The (0 0 1) facet of MgN5Ti4 (space group Immm) (thickness t = 22.4 Å) was studied in BEEF-vdW, where its density of states within about 0.2 eV of the Fermi level equals 0.407 states/eV per atom.
C substituting for N (site 2 of 2) in Hf2Ti3N4 (space group P-3m1) (1 in 16) was studied in r²SCAN+D3(BJ), where its substitution energy equals 1.51 eV.
Within r2SCAN, the (11-20) facet of La2ScY (space group R3m) (thickness t = 3.5 Å) is found to have a work function of 2.72 eV.
Within PBEsol, Cu4O4SSe3Y4 (space group I4mm) is found to have a volume of 15.5 Å³ per atom.
Ru4Ti3Zn (space group R-3m) was studied in PET-MAD-S 1.6 (machine-learned potential), where its lowest optical phonon at the zone centre (negative if imaginary) equals 132.4 cm⁻¹.
Within r2SCAN, the (0 0 1) facet of Lu2Te3 (space group Fddd) (thickness t = 12.6 Å) is found to have an ionization energy of 5.25 eV.
Within PBEsol, Ca3SSi (space group Imma) is found to have a bulk modulus of 42 GPa.
The (1 0 0) facet of ordered PdSe0.5S1.5 (space group P21) (thickness t = 17.3 Å) was studied in r2SCAN, where its calculated band gap equals 0.25 eV.
Within HISS, HfN6TiZr4 (space group P3m1) is found to have a density of states within about 0.4 eV of the Fermi level of 0.267 states/eV per atom.
BeZn3HgTe5 (space group P1) was studied in SevenNet-l3i5 (machine-learned potential), where its transverse speed of sound in a polycrystal equals 1.796 km/s and its elastic Debye temperature equals 193.7 K.
Within r2SCAN, the (1 1 0) facet of BaCa4Zn (space group P4/mmm) (thickness t = 8.1 Å) is found to have a mean distance to the nearest neighbour of 3.529 Å, a distance between the film's outermost nuclei of 6.551 Å and a shortest distance between two atoms of 3.063 Å.
The (1 0 0) facet of AgCu5Ni (space group I4mm) (thickness t = 3.9 Å) was studied in HSE06, where its calculated band gap equals 0.00 eV.
Within rev-vdW-DF2, O8Se3Te (space group Pm) is found to have a volume of 14.4 Å³ per atom.
Within r2SCAN, the (1 1 0) facet of ordered Ba0.5Sr1.5Zn (space group P4mm) (thickness t = 11.1 Å) is found to have a mean distance to the nearest neighbour of 3.252 Å, a distance between the film's outermost nuclei of 8.933 Å and a shortest distance between two atoms of 3.192 Å.
Within r2SCAN, AgAu5In4Sb4 (space group P-1) is found to have a calculated band gap of 0.00 eV.
Within PET-MAD-S 1.6 (machine-learned potential), the C_{N} defect (next to 3 Ga and 1 In) in As2Ga3InN2 (space group R3m) (sublattice concentration 1/8) is found to have a substitution energy of 1.08 eV.
The (1 0 0) facet of CsLiMgS2 (space group I-4m2) (thickness t = 6.2 Å) was studied in HSEsol, where its calculated band gap equals 2.51 eV.
Within r2SCAN, tavorite FFeLiO4S (space group P-1) is found to have a largest spin moment on one atom of 3.541 μB.
The (1 1 0) facet of CdGeN2 (space group I-42d) (thickness t = 8.6 Å) was studied in r2SCAN, where its surface energy equals 1.66 J/m².
Within r²SCAN+rVV10, Pb6S4SeTe (space group Cm) is found to have a lattice constant a of 14.78 Å, a lattice constant b of 4.209 Å and a lattice constant c of 12.82 Å.
When In3Se4 (phase not stated) is measured, the optical gap is 0.55 eV (approximate, self-doped n-type). In3Se4 (space group C2/m) was studied in HSE06, where its calculated band gap equals 0.00 eV.
Within r²SCAN+D3(BJ), Br2Cl2Cs2Pt (space group Pmm2) is found to have a volume of 38.4 Å³ per atom.
Within PBEsol, Ga3Hf4SiTa4 (space group P2) is found to have a formation energy of -0.46 eV per atom.
Within r²SCAN+rVV10, the Ca_{Y} defect in AlB2-type B2Y (sublattice concentration 1/8) is found to have a density of states within about 0.4 eV of the Fermi level of 0.293 states/eV per atom.
The Cu_{Mg} defect (site 2 of 2) in CdMg6O8Zn (space group Cmmm) (sublattice concentration 1/12) was studied in M06-SX (remark: doubtful), where its calculated widest gap near the Fermi level equals 3.758 eV.
Within r2SCAN, the neutral H_{i} defect in MgSe7Zn6 (space group R3m) (supercell of 42 atoms) is found to have a largest shift of a host atom of 0.399 Å.
The neutral V_{Ge} defect in Ca2GeRhSn (space group C2/m) (30-atom host supercell, chemical potentials taken from the elemental phases) was studied in MACE-MPA-0 (machine-learned potential), where its formation energy equals 2.04 eV.
Within r2SCAN, the (1 0 0) facet of Al2GaIn3N6 (space group C2) (thickness t = 9.9 Å) is found to have an electron affinity of 4.21 eV.
Within PBEsol, the Sn_{Ge} defect (site 2 of 5) in Ge5Si (space group P21) (sublattice concentration 1/20) is found to have a substitution energy of 0.35 eV.
Within HSE12s, the (100) surface of Pd5Zn2Si (space group Pbam) (10.7 Å film) is found to have a density of states within about 0.2 eV of the Fermi level of 0.228 states/eV per atom.
The (1 0 0) facet of AgCaGeNi (space group P4/nmm) (thickness t = 9.8 Å) was studied in r2SCAN, where its density of states within about 0.2 eV of the Fermi level equals 0.535 states/eV per atom.
Within PBEsol, BiP3Sb2Sc6 (space group C2/m) is found to have a formation energy of -1.20 eV per atom.